Calculated properties

| Compound | System | Theory | Remark | Result |
|---|---|---|---|---|
| bare ruthenium(0001) | reaction HfCpCl3 → Hf(C5H5)Cl2* + Cl* (HfCpCl3 = trichloro(cyclopentadienyl)hafnium) at a full inhibitor layer of bis(dimethylamino)dimethylsilane (bound by SiMe2(NMe2)2 → SiC6H17N2* + ½ H2; 1.9 per nm²), supercell area 1.57 nm², p_gas = 10 Pa | transition-state theory on optB88-vdW//r2SCAN+rVV10 | not checked against measurements; from a constrained structure, not a true saddle; the inhibitors move aside, over an unknown barrier; the top may be a constrained point on the way into the layer; with estimated vibrations | log10 of the surface reaction rate constant relative to the adsorbed state, k in s⁻¹, T = 250 °C 0.8 |
| amorphous HfO2 with 6.7 OH per nm² | reaction [C2H5O]* + Hf(NMe2)4 → NMe2* + [C2H5O]Hf(NMe2)3 (Hf(NMe2)4 = tetrakis(dimethylamido)hafnium) at a full inhibitor layer of ethanol (bound by EtOH + OH* → C2H5O* + H2O; 5.9 per nm²), less one molecule per cell,, 1.19 nm² cell, gas at 10 Pa | transition-state theory on HSE06-D3(BJ)//r2SCAN+rVV10 | not checked against measurements; a higher saddle may lie on the way; an unconfirmed saddle; one patch of a glass that a learned potential made; with estimated vibrations | log10 of the surface reaction rate constant relative to the adsorbed state, k in s⁻¹, T = 250 °C -14.8 |
| amorphous TiO2 with 4.1 OH per nm² | reaction O-[C6H11]* + MoCl5 → O-MoCl4* + [C6H11]Cl at a full inhibitor layer of 3-hexyne (bound by hexyne + H* → C6H11*; 2.7 per nm²), less one molecule per cell,, 1.46 nm² cell, gas at 10 Pa | transition-state theory on HSE06-D3(BJ)//r2SCAN+rVV10 | not checked against measurements; an unconfirmed saddle; one patch of a glass that a learned potential made; with estimated vibrations | log10 of the surface reaction rate constant relative to the adsorbed state, k in s⁻¹, T = 400 °C -0.2 |
| a-Si₃N₄ (F: 4.3 nm⁻², NH: 4.3 nm⁻²) | reaction HfCl4 → HfCl3* + Cl* (opening one of the surface's Si-N bonds), supercell area 1.16 nm², p_gas = 10 Pa | transition-state theory on optB88-vdW//r2SCAN+rVV10 | r2SCAN+rVV10 missed its lab check on sticking probabilities; its edge-sharing tetrahedra may be unusually reactive; one patch of a glass that a learned potential made; the saddle covers only part of the step; the slab has a lower form; with estimated vibrations | log10 of the surface reaction rate constant relative to the adsorbed state, k in s⁻¹, T = 250 °C 0.9 |
| OH-terminated amorphous SiO₂ (4.1 OH nm⁻²) | reaction O-[C8H11O2Si]* + HfCp(NMe2)3 → O-Hf(C5H5)(NMe2)2* + [C8H11O2Si]NMe2 (HfCp(NMe2)3 = (cyclopentadienyl)tris(dimethylamido)hafnium) at a full inhibitor layer of trimethoxy(phenyl)silane (bound by SiPh(OMe)3 + H* → SiC8H11O2* + CH4O; 2.1 per nm²), less one molecule per cell,, supercell area 1.45 nm², p_gas = 10 Pa | transition-state theory on rev-vdW-DF2//r2SCAN+rVV10 | not checked against measurements; an unconfirmed saddle; one patch of a glass that a learned potential made; the reference layer relaxed to a lower form; the slab has a lower form; with estimated vibrations | log10 of the surface reaction rate constant relative to the adsorbed state, k in s⁻¹, T = 250 °C -5.8 |
| H-terminated Ge(100)-(2×1), one H per surface dimer atom | reaction Ge-H* + Ge2H6 → Ge-GeH3* + GeH4, supercell area 1.28 nm², p_gas = 10 Pa | transition-state theory on optB88-vdW//r2SCAN+rVV10 | r2SCAN+rVV10 missed its lab check on sticking probabilities; a lower path may exist; with estimated vibrations | log10 of the surface reaction rate constant relative to the adsorbed state, k in s⁻¹, T = 250 °C -5.4 |
| OH-terminated amorphous Al₂O₃ (7.2 OH nm⁻²) | reaction O-H* + MoOCl4 → O-MoOCl3* + HCl at a full inhibitor layer of ethanol (bound by EtOH + OH* → C2H5O* + H2O; 5.4 per nm²), less one molecule per cell,, supercell area 1.11 nm², p_gas = 10 Pa | transition-state theory on optB88-vdW//r2SCAN+rVV10 | not checked against measurements; from a constrained structure, not a true saddle; one patch of a glass that a learned potential made; the slab has a lower form; with estimated vibrations | log10 of the surface reaction rate constant relative to the adsorbed state, k in s⁻¹, T = 400 °C -2.1 |
| OH-terminated amorphous Ta₂O₅ (4.7 OH nm⁻²) | reaction O-H* + HfCl4 → O-HfCl3* + HCl at a full inhibitor layer of (dimethylamino)trimethylsilane (bound by SiMe3(NMe2) + H* → SiC3H9* + C2H7N; 3.9 per nm²), supercell area 1.27 nm², p_gas = 10 Pa | transition-state theory on optB88-vdW//r2SCAN+rVV10 | not checked against measurements; a higher saddle may lie on the way; an unconfirmed saddle; one patch of a glass that a learned potential made; the slab has a lower form; with estimated vibrations | log10 of the surface reaction rate constant relative to the adsorbed state, k in s⁻¹, T = 250 °C -16.8 |